DFT results

an isolated pair of neutral Ar and As atoms, lowest electronic state found, spin-unrestricted by scalar-relativistic r²SCAN => net number of unpaired electrons at 0.2 Å 3, net number of unpaired electrons at 0.25 Å 3, net number of unpaired electrons at 0.3 Å 3, net number of unpaired electrons at 0.35 Å 1, net number of unpaired electrons at 0.4 Å 3, net number of unpaired electrons at 0.45 Å 3
isolated Fe⁰–Kr⁰ atom pair, lowest-energy spin-unrestricted solution found by scalar-relativistic ωB97M-V (remark: unlike r2SCAN's) => net number of unpaired electrons at 0.4 Å 2
isolated Ne⁰–Re⁰ atom pair, lowest-energy spin-unrestricted solution found by scalar-relativistic r²SCAN => net number of unpaired electrons at 1.2 Å 3, net number of unpaired electrons at 1.3 Å 3, net number of unpaired electrons at 1.4 Å 3, net number of unpaired electrons at 1.5 Å 3, net number of unpaired electrons at 1.6 Å 3, net number of unpaired electrons at 1.8 Å 5
isolated P⁰–Rb⁰ atom pair, lowest-energy spin-unrestricted solution found by scalar-relativistic r²SCAN => net number of unpaired electrons at 1.8 Å 0.00, net number of unpaired electrons at 2 Å 0.00, net number of unpaired electrons at 2.2 Å 2, net number of unpaired electrons at 2.4 Å 2, net number of unpaired electrons at 2.6 Å 2
isolated Rb⁰–Sb⁰ atom pair, lowest-energy spin-unrestricted solution found by scalar-relativistic Hartree-Fock (remark: unlike r2SCAN's) => net number of unpaired electrons at 0.5 Å 6, net number of unpaired electrons at 0.7 Å 2
an isolated pair of neutral Br and Zr atoms, lowest electronic state found, spin-unrestricted by scalar-relativistic r²SCAN => net number of unpaired electrons at 1.3 Å 3, net number of unpaired electrons at 1.4 Å 3
an isolated pair of neutral Cl and Y atoms, lowest electronic state found, spin-unrestricted by scalar-relativistic Hartree-Fock (remark: unlike r2SCAN's) => net number of unpaired electrons at 0.25 Å 2, net number of unpaired electrons at 0.3 Å 2, net number of unpaired electrons at 0.35 Å 2, net number of unpaired electrons at 0.9 Å 2, net number of unpaired electrons at 1.1 Å 4, net number of unpaired electrons at 1.3 Å 0.00
isolated K⁰–In⁰ atom pair, lowest-energy spin-unrestricted solution found by scalar-relativistic r²SCAN => net number of unpaired electrons at 1.2 Å 2, net number of unpaired electrons at 1.3 Å 2, net number of unpaired electrons at 1.4 Å 2, net number of unpaired electrons at 1.5 Å 2, net number of unpaired electrons at 1.6 Å 2, net number of unpaired electrons at 1.8 Å 2
isolated I⁰–Ir⁰ atom pair, lowest-energy spin-unrestricted solution found by scalar-relativistic r²SCAN => net number of unpaired electrons at 1.5 Å 2, net number of unpaired electrons at 1.6 Å 2, net number of unpaired electrons at 1.8 Å 2, net number of unpaired electrons at 2 Å 2, net number of unpaired electrons at 2.2 Å 2
an isolated pair of neutral Mn and Ni atoms, lowest electronic state found, spin-unrestricted by scalar-relativistic Hartree-Fock (remark: unlike r2SCAN's) => net number of unpaired electrons at 0.5 Å 5, net number of unpaired electrons at 1.2 Å 5, net number of unpaired electrons at 1.6 Å 7, net number of unpaired electrons at 1.8 Å 7, net number of unpaired electrons at 2 Å 7
isolated Br⁰–Ag⁰ atom pair, lowest-energy spin-unrestricted solution found by scalar-relativistic Hartree-Fock (remark: unlike r2SCAN's) => net number of unpaired electrons at 0.4 Å 2, net number of unpaired electrons at 0.7 Å 2
isolated Cd⁰–In⁰ atom pair, lowest-energy spin-unrestricted solution found by scalar-relativistic PBE0 (remark: unlike r2SCAN's) => net number of unpaired electrons at 0.5 Å 3
isolated Na⁰–Rb⁰ atom pair, lowest-energy spin-unrestricted solution found by scalar-relativistic LDA (remark: unlike r2SCAN's) => net number of unpaired electrons at 0.3 Å 2, net number of unpaired electrons at 0.35 Å 2, net number of unpaired electrons at 0.4 Å 2, net number of unpaired electrons at 0.45 Å 2, net number of unpaired electrons at 0.5 Å 2, net number of unpaired electrons at 0.6 Å 2
isolated Na⁰–Nb⁰ atom pair, lowest-energy spin-unrestricted solution found by scalar-relativistic CCSD(T) (remark: less sure, as one determinant describes the pair poorly; unlike r2SCAN's) => net number of unpaired electrons at 2 Å 4, net number of unpaired electrons at 2.2 Å 4, net number of unpaired electrons at 2.4 Å 4
isolated Hf⁰–Pt⁰ atom pair, lowest-energy spin-unrestricted solution found by scalar-relativistic r²SCAN => net number of unpaired electrons at 1.1 Å 2, net number of unpaired electrons at 1.2 Å 2, net number of unpaired electrons at 1.3 Å 2, net number of unpaired electrons at 1.4 Å 2
isolated Be⁰–Ge⁰ atom pair, lowest-energy spin-unrestricted solution found by scalar-relativistic r²SCAN => net number of unpaired electrons at 0.35 Å 0.00, net number of unpaired electrons at 0.4 Å 0.00, net number of unpaired electrons at 0.45 Å 0.00, net number of unpaired electrons at 0.5 Å 0.00, net number of unpaired electrons at 0.6 Å 0.00, net number of unpaired electrons at 0.7 Å 0.00